{"compound": "NaLuS2", "space_group": "R-3m", "system": "+3% biaxial strain in the (0001) plane, other dimensions held", "method": "DFT-PBEsol", "calculated smallest direct gap [eV]": 3.186}
{"compound": "tetragonal CdHgZn₂Te₄", "space_group": "P4̄2m", "method": "SOGGA", "formation energy [eV/atom]": -0.28}
{"compound": "rhombohedral MgHgZn₃Se₅", "space_group": "R3m", "method": "DFT-r2SCAN", "remark": "doubtful", "lattice thermal conductivity along the c axis at 300 K [W/(m K)]": 0.682}
{"compound": "orthorhombic V₂Ni₂PtPd", "space_group": "Pmm2", "system": "-1% (100) biaxial strain", "method": "r2SCAN+SOC", "volume [Å³/atom]": 12.6}
{"compound": "rhombohedral Pt₃Au₅", "space_group": "R3̄m", "method": "DFT-HSE06", "formation energy [eV/atom]": 0.02}
{"compound": "trigonal SrMn₂Sb₂", "space_group": "P3̄m1", "system": "-2% (0001) biaxial strain", "method": "SevenNet-l3i5 (machine-learned potential)", "remark": "not the ground state", "energy relative to the unstrained cell [meV/atom]": 3.633, "mean in-plane stress, positive in tension [GPa]": -1.001}
{"compound": "Li2CdSiSe2Te2", "space_group": "C2", "method": "DD-RSH-CAM", "calculated smallest direct gap [eV]": 2.809}
{"compound": "tetragonal BeHgS₂", "space_group": "I4̄2d", "method": "mTASK", "calculated band gap [eV]": 2.73}